crystal, system, method, remark, result
the reaction CO* → C* + O* on Rh(111) precovered with 4.0 CHC per nm², 1.01 nm² cell, harmonic transition-state theory on RPBE//rev-vdW-DF2, "the surface itself rearranges; the layer rearranges into a lower form than its reference; the barrier may be too high, as the path starts above the reactants' lowest state; the layer rearranges into a higher form than its reference, and a lower one may exist", "log10 of the site-normalized backward rate constant in s⁻¹ at unit coverages, 300 °C -2.6"
"SiHCl₃(ads) → SiCl₃(ads) + H(ads) on MoSi₂(112) (tetragonal, Si termination, O precoverage 12.1 nm⁻²)", lateral cell area: 1.24 nm², harmonic transition-state theory on optB88-vdW//rev-vdW-DF2, "the same calculation in rev-vdW-DF2 missed its lab check on clean surfaces' barriers; the surface itself rearranges; the layer rearranges into a lower form than its reference; the layer has a lower arrangement that the search missed; may include a further rebuilding of the surface; only an estimate, as no saddle converged", "log10 of the site-normalized backward rate constant in s⁻¹ at unit coverages, 300 °C 1.9"
"loss of one Cl atom from adsorbed Zn(C₂H₅)Cl to the Ir(111) surface, leaving Zn(C₂H₅)* and Cl*", -, harmonic transition-state theory on optB88-vdW//rev-vdW-DF2, the same calculation in rev-vdW-DF2 missed its lab check on barriers, "log10 of the site-normalized backward rate constant in s⁻¹ at unit coverages, 300 °C 11.2; common logarithm of the reaction probability per molecule striking the surface from the gas at 300 °C 0.0"
the reaction TiCp2* → Ti(Cp)* + (Cp)* on Al-terminated Al3Ti(110), -, harmonic transition-state theory on rev-vdW-DF2, this method missed its lab check on barriers, "log10 of the site-normalized backward rate constant in s⁻¹ at unit coverages, 300 °C 6.8"
SiCl₃I* → SiCl₃* + I* step on the Si-terminated IrSi(011) slab (axes b < a < c), -, harmonic transition-state theory on RPBE//rev-vdW-DF2, -, "log10 of the site-normalized backward rate constant in s⁻¹ at unit coverages, 300 °C -3.7; common logarithm of the reaction probability per molecule striking the surface from the gas at 300 °C -10.6"
the reaction Cu(cyclo[CH2CH2CHCHCH2CHCHCH])* → Cu* + cyclo[CH2CH2CHCHCH2CHCHCH]* on Al-terminated θ-CuAl2(001), -, harmonic transition-state theory on r2SCAN+rVV10//rev-vdW-DF2, the same calculation in rev-vdW-DF2 missed its lab check on barriers; the surface itself rearranges; the saddle has no imaginary mode on a rigid slab, "log10 of the site-normalized backward rate constant in s⁻¹ at unit coverages, 300 °C 10.3"
"CHNH(ads) → HCN(ads) + H(ads) on C54-TiSi₂(131) (Si/Ti termination, a < b < c)", -, harmonic transition-state theory on optB88-vdW//rev-vdW-DF2, the same calculation in rev-vdW-DF2 missed its lab check on barriers; the surface itself rearranges, "log10 of the site-normalized backward rate constant in s⁻¹ at unit coverages, 300 °C 5.7"
the reaction BH3* + F* → BH2* + HF* on Mo(110) precovered with 10.7 F per nm², 1.12 nm² cell, harmonic transition-state theory on r2SCAN+rVV10//rev-vdW-DF2, "the same calculation in rev-vdW-DF2 missed its lab check on clean surfaces' barriers; the layer rearranges into a higher form than its reference, and a lower one may exist; an adsorbed state may be short-lived; the layer has a lower arrangement that the search missed", "log10 of the site-normalized backward rate constant in s⁻¹ at unit coverages, 300 °C 6.7"